With DFT-PBEsol, we obtain for monoclinic Au4Sc in C2/m, #12 a near-Fermi-level density of states (DOS, window half-width ≈ 0.4 eV) of 0.261 states/eV per atom and a maximum phonon frequency at Γ (simulation cell) of 233.6 1/cm.
Calculations on monoclinic La6P2Se3S in C2, #5 with BEEF-vdW yield a near-Fermi-level density of states (DOS, window half-width ≈ 0.4 eV) of 0.561 states/eV per atom.